TASK run on vacant O site near the interface of amorphous Al2O3 on bixbyite-phase In2O3(001), 2.4 Å inside the bixbyite In2O3 layer, measured from interface 1 (remark: one site in one model; shallow levels aren't counted) finished: stable charge with the Fermi level at the VBM of bixbyite In2O3 = 2 e, stable charge with the Fermi level at the CBM of bixbyite In2O3 = 0.00 e